First-principles data

## LiRuBi2O6 in R3
AM05 results
remark: not the ground state
net magnetic moment μ: 0.19 μB/atom

## NbW$_{2}$Co$_{4}$ in I4mm, no. 107, fixed NbW$_{2}$Mo$_{4}$ cell
WC results
net magnetic moment μ: 1.03 μB/atom

## silver hexachlororhenate in Fm$\bar{3}$m, no. 225
PBEsol results
net magnetic moment μ: 0.33 μB/atom

## TbMnSb2 in P4/nmm
r²SCAN results
remark: doubtful: the cell isn't fully relaxed
net magnetic moment μ: 1.55 μB/atom

## potassium hexafluororuthenate(V) in R$\bar{3}$, no. 148
SOGGA results
net magnetic moment μ: 0.38 μB/atom

## Co4Au5 in I4/mmm, spins ferromagnetic
r²SCAN results
net magnetic moment μ: 0.90 μB/atom

## MnGa2Se4 in I-4, +1% uniaxial strain along [001]
PBEsol results
net magnetic moment μ: 0.71 μB/atom

## Ti$_{2}$FeCoSb$_{2}$ in R3m, no. 160
r²SCAN results
remark: doubtful
net magnetic moment μ: 0.17 μB/atom